Computed values

Formula & Symmetry & Theory & Result \\
\hline
AlRuY & No. 62 & r²SCAN & imaginary part of the interband dielectric function at 3 eV 12; imaginary part of the interband dielectric function at 5 eV 6.1 \\
RbK2SnSb3 & Cm & r²SCAN+rVV10 & imaginary part of the interband dielectric function at 3 eV 15; imaginary part of the interband dielectric function at 5 eV 6.0 \\
NiSr₂Sb₂ & No. 12 & r²SCAN+rVV10 & imaginary part of the interband dielectric function at 0.5 eV 12; imaginary part of the interband dielectric function at 0.75 eV 7.3; imaginary part of the interband dielectric function at 1 eV 5.0; imaginary part of the interband dielectric function at 1.25 eV 12; imaginary part of the interband dielectric function at 1.5 eV 14; imaginary part of the interband dielectric function at 2 eV 12 \\
Zn₈Si & No. 139 & r²SCAN & imaginary part of the interband dielectric function at 3 eV 12; imaginary part of the interband dielectric function at 5 eV 1.9 \\
La2Ir4AuSn3 & P-4m2 & r²SCAN & imaginary part of the interband dielectric function at 3 eV 12; imaginary part of the interband dielectric function at 5 eV 8.5 \\
Au₈Ag₃Sr & No. 160 & r²SCAN & imaginary part of the interband dielectric function at 3 eV 7.7; imaginary part of the interband dielectric function at 5 eV 4.2 \\
AlMoNbTi & No. 216 & r²SCAN & imaginary part of the interband dielectric function at 0.5 eV 78; imaginary part of the interband dielectric function at 0.75 eV 51; imaginary part of the interband dielectric function at 1 eV 59; imaginary part of the interband dielectric function at 1.25 eV 55; imaginary part of the interband dielectric function at 1.5 eV 34; imaginary part of the interband dielectric function at 2 eV 22 \\
In₄AgPt₃Ba₂ & No. 115 & r²SCAN & imaginary part of the interband dielectric function at 0.5 eV 69; imaginary part of the interband dielectric function at 0.75 eV 44; imaginary part of the interband dielectric function at 1 eV 28; imaginary part of the interband dielectric function at 1.25 eV 26; imaginary part of the interband dielectric function at 1.5 eV 23; imaginary part of the interband dielectric function at 2 eV 15 \\
PdZrHf₂ & No. 123 & r²SCAN & imaginary part of the interband dielectric function at 3 eV 12; imaginary part of the interband dielectric function at 5 eV 12 \\
Al₂Y₆C & No. 225 & r²SCAN & imaginary part of the interband dielectric function at 0.5 eV 22; imaginary part of the interband dielectric function at 0.75 eV 41; imaginary part of the interband dielectric function at 1 eV 17; imaginary part of the interband dielectric function at 1.25 eV 30; imaginary part of the interband dielectric function at 1.5 eV 20; imaginary part of the interband dielectric function at 2 eV 15 \\
Ga₃FeLa & No. 221 & r²SCAN & imaginary part of the interband dielectric function at 3 eV 21; imaginary part of the interband dielectric function at 5 eV 10 \\
Al₁₃Au₉Ca₄ & No. 187 & r²SCAN & imaginary part of the interband dielectric function at 0.5 eV 144; imaginary part of the interband dielectric function at 0.75 eV 78; imaginary part of the interband dielectric function at 1 eV 47; imaginary part of the interband dielectric function at 1.25 eV 31; imaginary part of the interband dielectric function at 1.5 eV 21; imaginary part of the interband dielectric function at 2 eV 11 \\
Ag₄LaBa₃ & No. 123 & r²SCAN & imaginary part of the interband dielectric function at 3 eV 8.7; imaginary part of the interband dielectric function at 5 eV 4.6 \\
RhNiCuS₄ & No. 74 & r²SCAN & imaginary part of the interband dielectric function at 0.5 eV 23; imaginary part of the interband dielectric function at 0.75 eV 18; imaginary part of the interband dielectric function at 1 eV 19; imaginary part of the interband dielectric function at 1.25 eV 19; imaginary part of the interband dielectric function at 1.5 eV 15; imaginary part of the interband dielectric function at 2 eV 12 \\
AlNi & No. 12 & r²SCAN & imaginary part of the interband dielectric function at 3 eV 8.7; imaginary part of the interband dielectric function at 5 eV 9.8 \\
InBiS₂ & No. 166 & r²SCAN+rVV10 & imaginary part of the interband dielectric function at 3 eV 13; imaginary part of the interband dielectric function at 5 eV 5.9 \\
NbZrAs & No. 62 & r²SCAN & imaginary part of the interband dielectric function at 3 eV 14; imaginary part of the interband dielectric function at 5 eV 10 \\
AlBi₁₂O₂₀ & No. 197 & r²SCAN & imaginary part of the interband dielectric function at 0.5 eV 1.5; imaginary part of the interband dielectric function at 0.75 eV 0.72; imaginary part of the interband dielectric function at 1 eV 0.19; imaginary part of the interband dielectric function at 1.25 eV 0.74; imaginary part of the interband dielectric function at 1.5 eV 0.94; imaginary part of the interband dielectric function at 2 eV 0.33 \\
Pt₄RuNb₅ & No. 123 & r²SCAN & imaginary part of the interband dielectric function at 3 eV 19; imaginary part of the interband dielectric function at 5 eV 14 \\
YPd & Pnma & r²SCAN & imaginary part of the interband dielectric function at 0.5 eV 45; imaginary part of the interband dielectric function at 0.75 eV 46; imaginary part of the interband dielectric function at 1 eV 35; imaginary part of the interband dielectric function at 1.25 eV 25; imaginary part of the interband dielectric function at 1.5 eV 19; imaginary part of the interband dielectric function at 2 eV 14 \\
SnZnRuNi & No. 216 & r²SCAN & imaginary part of the interband dielectric function at 3 eV 9.7; imaginary part of the interband dielectric function at 5 eV 10 \\
Cu₂Y₂Sb & No. 127 & r²SCAN & imaginary part of the interband dielectric function at 0.5 eV 23; imaginary part of the interband dielectric function at 0.75 eV 28; imaginary part of the interband dielectric function at 1 eV 39; imaginary part of the interband dielectric function at 1.25 eV 34; imaginary part of the interband dielectric function at 1.5 eV 25; imaginary part of the interband dielectric function at 2 eV 18 \\
GaZnSc & No. 187 & r²SCAN & imaginary part of the interband dielectric function at 3 eV 14; imaginary part of the interband dielectric function at 5 eV 13 \\
In₃Pt₂TiSc₂ & No. 38 & r²SCAN & imaginary part of the interband dielectric function at 3 eV 13; imaginary part of the interband dielectric function at 5 eV 9.4 \\
BiInAu₂ & No. 6 & r²SCAN & imaginary part of the interband dielectric function at 3 eV 9.3; imaginary part of the interband dielectric function at 5 eV 4.2 \\
ScLa₂CaSe₄ & No. 10 & r²SCAN+rVV10 & imaginary part of the interband dielectric function at 3 eV 1.1; imaginary part of the interband dielectric function at 5 eV 7.7 \\
Pd₂Y₂B₂CN & No. 99 & r²SCAN & imaginary part of the interband dielectric function at 0.5 eV 15; imaginary part of the interband dielectric function at 0.75 eV 11; imaginary part of the interband dielectric function at 1 eV 7.9; imaginary part of the interband dielectric function at 1.25 eV 6.0; imaginary part of the interband dielectric function at 1.5 eV 5.8; imaginary part of the interband dielectric function at 2 eV 8.9 \\
AlGa₂Y₂ & No. 71 & r²SCAN & imaginary part of the interband dielectric function at 0.5 eV 26; imaginary part of the interband dielectric function at 0.75 eV 25; imaginary part of the interband dielectric function at 1 eV 29; imaginary part of the interband dielectric function at 1.25 eV 21; imaginary part of the interband dielectric function at 1.5 eV 18; imaginary part of the interband dielectric function at 2 eV 16 \\
IrRuRh₂Se₈ & No. 10 & r²SCAN & imaginary part of the interband dielectric function at 0.5 eV 21; imaginary part of the interband dielectric function at 0.75 eV 15; imaginary part of the interband dielectric function at 1 eV 13; imaginary part of the interband dielectric function at 1.25 eV 7.0; imaginary part of the interband dielectric function at 1.5 eV 7.7; imaginary part of the interband dielectric function at 2 eV 13 \\
La2CuSi3 & Fmmm & r²SCAN & imaginary part of the interband dielectric function at 3 eV 15; imaginary part of the interband dielectric function at 5 eV 8.8 \\
ordered Sr₀.₅Ca₀.₅LaTe₂ & No. 10 & r²SCAN+rVV10 & imaginary part of the interband dielectric function at 3 eV 3.1; imaginary part of the interband dielectric function at 5 eV 7.6 \\
Sc4CuAuC2 & P-6m2 & r²SCAN & imaginary part of the interband dielectric function at 3 eV 13; imaginary part of the interband dielectric function at 5 eV 4.6 \\